DFT results

| Crystal | Space group | Case | Method | Total spin magnetic moment of the cell [μ_B] | Largest single-site spin moment (m<sub>max</sub>) [μ_B] |
|---|---|---|---|---|---|
| HCuOF | P2<sub>1</sub>/c, no. 14 | Ag<sub>Cu</sub> center, site fraction 1/8 | PBEsol | 0.000 | 0.593 |
| Cs<sub>2</sub>MnCl<sub>4</sub> | C2/m, no. 12 | Au<sub>Mn</sub> center, site fraction 1/4 | r2SCAN | 4.001 | 4.504 |